Computed values

Within HSE06 hybrid DFT, a (110) slab of Ge₂SbTe₄ (space group C2/m) (3.9 Å film) (remark: doubtful: it includes the strain energy of another functional's geometry) is found to have a surface formation energy of 0.2 J/m^2. The (010) surface of InGaAl3Sb5 (space group Imm2) (6.6 Å film) was studied in r2SCAN+SOC (remark: doubtful: it includes the strain energy of another functional's geometry), where its surface formation energy equals 0.6 J/m^2. Within r2SCAN meta-GGA, a (100) slab of AuKCl₂ (space group C2/m) (16.3 Å film) is found to have a surface formation energy of 0.1 J/m^2. A (110) slab of InZnScY (space group F4̄3m) (10.0 Å film) was studied in DFT-LDA (remark: doubtful: it includes the strain energy of another functional's geometry), where its surface formation energy equals 1.3 J/m^2. Within r2SCAN meta-GGA, a (101̄1) slab of Ru₂SrO₆ (space group P3̄1m) (6.8 Å film) is found to have a surface formation energy of 0.6 J/m^2. Within DFT-LDA, a (101̄1) slab of Ir₆Nb₇ (space group R3̄m) (13.4 Å film) (remark: doubtful: it includes the strain energy of another functional's geometry) is found to have a surface formation energy of 3.2 J/m^2. Within HSE06 hybrid DFT, the (101) surface of Sr2Cu (space group I4/mcm) (7.7 Å film) (remark: doubtful: it includes the strain energy of another functional's geometry) is found to have a surface formation energy of 0.4 J/m^2. A (110) slab of W₃Ti (space group Fm3̄m) (6.7 Å film) was studied in mBEEF (remark: doubtful: it includes the strain energy of another functional's geometry), where its surface formation energy equals 3.1 J/m^2.